Simulation summary

Q: What does GGA-PBEsol give for Mg5ZnO6 (C2/m) (-3.6% uniaxial strain along [100], other dimensions held)?
A: The electron effective mass is 0.34 m_e.

Task: estimate the MACE-MPA-0 (machine-learned potential) result for intermetallic Y2InSn5 (I4/mmm, no. 139).
Answer: lowest optical phonon at the zone centre (negative if imaginary) 28.18 cm⁻¹

Task: estimate the MACE-MPA-0 (machine-learned potential) result for intermetallic NbMnCoAl (F-43m, no. 216) (under biaxial strain of -0.5% in the (001) plane).
Answer: energy relative to the unstrained cell 0.584 meV/atom and mean in-plane stress, positive in tension -1.411 GPa

Task: estimate the HSE result for strontium titanate (SrTiO3) (Pm-3m, no. 221) (under an applied pressure of 20 GPa).
Answer: calculated band gap 3.57 eV
Measurements on SrTiO3 (cubic perovskite, Pm-3m) at ambient pressure find a band gap of 3.2 eV.

Task: estimate the rSCAN result for a sheet of Hf3S4Se2.
Answer: ionization potential 6.23 eV

Task: estimate the BLYP+D3 result for intermetallic InAl2Bi3 (P3m1, no. 156).
Answer: formation energy -0.15 eV/atom

Task: estimate the AM05+U result for YCuOS (Pmm2) (at 5 GPa).
Answer: calculated band gap 0.00 eV

Q: What does SevenNet-l3i5 (machine-learned potential) give for GeTi3C3Sn (Pmmm, no. 47)?
A: The formation energy is 0.11 eV/atom.

Q: What does GGA-PBEsol give for InGaAl2O6 (R3) (+0.75% biaxial strain in the (0001) plane)?
A: The volume is 9.9 Å³/atom.

Q: What does GGA-PBEsol give for the tungsten ruthenium oxide WRu3O8 (Pmmm, no. 47)?
A: The formation energy is -1.36 eV/atom.

Q: What does GGA-PBE give for the cobalt nickel boride Co2Ni2B3 (C2/c, no. 15)?
A: The formation energy is -0.29 eV/atom.

Task: estimate the GGA-PBE result for intermetallic GdAuIn (P-62m, no. 189) ([11-20], [0001] shear strain component = +4.5%).
Answer: mean distance to the nearest neighbour 2.933 Å, shortest distance from Au to its first shell of neighbours 2.816 Å and longest distance from Au to its first shell of neighbours 3.190 Å

Task: estimate the SCAN result for GaBPAs (R3m, no. 160).
Answer: calculated smallest direct gap 1.458 eV

Task: estimate the GGA-PBE result for InBAs2 (P3m1).
Answer: density of states within about 0.2 eV of the Fermi level 0.168 states/eV per atom

Task: estimate the rigid-ion Morse (force field) result for MgSr2BaGe2O8 (P-3m1, no. 164) (under biaxial strain of -4.5% in the (0001) plane).
Answer: energy relative to the unstrained cell 38.41 meV/atom and mean in-plane stress, positive in tension -10.44 GPa

Task: estimate the PW91 result for ordered Hf0.5Zr0.5C (P4/mmm, no. 123) (ε = -3.6% along [001], all other strain components zero).
Answer: density of states within about 0.2 eV of the Fermi level 0.132 states/eV per atom

Task: estimate the GGA-PBE result for hexagonal magnesium diboride (ε = +4.5% along [1-100], all other strain components zero).
Answer: mean distance to the nearest neighbour 2.042 Å, shortest distance from Mg to its first shell of neighbours 2.508 Å and longest distance from Mg to its first shell of neighbours 2.564 Å

Q: What does GGA-PBE give for TaNbN2 (C2)?
A: The formation energy is -1.17 eV/atom.

Q: What does GGA-PBEsol give for scheelite-type hafnium germanate ([100], [001] shear strain component = +6.75%)?
A: The energy relative to the unstrained cell is 11.69 meV/atom and the shear stress is 5.338 GPa.

Task: estimate the GGA-PBEsol result for IrCuAl (Imma) (at 12 GPa).
Answer: lattice constant a 4.462 Å, lattice constant b 5.345 Å, lattice constant c 6.641 Å, density 11.86 g/cm³, mean distance to the nearest neighbour 2.456 Å and mean distance from the Ir site to its 6 nearest neighbours 2.494 Å

Q: What does GGA-PBEsol give for intermetallic CoCuSn8 (C222, no. 21) (fixed CoAuSn8 cell)?
A: The mean distance to the nearest neighbour is 2.696 Å and the mean distance from the Cu site to its 8 nearest neighbours is 2.807 Å.

Task: estimate the GGA-PBE result for the potassium lanthanum tin oxide KLaSn2O6 (Amm2, no. 38) (remark: doubtful).
Answer: hole mass (harmonic mean over directions) 2.027 m_e

Q: What does PET-MAD-S 1.6 (machine-learned potential) give for WMo2N3 (P-6m2)?
A: The bulk modulus is 307 GPa.

Task: estimate the r2SCAN0 result for TiO2(B) (C2/m).
Answer: calculated band gap 5.58 eV
In the lab, it shows a band gap of 3.0 eV (TiO2 (B), n-type).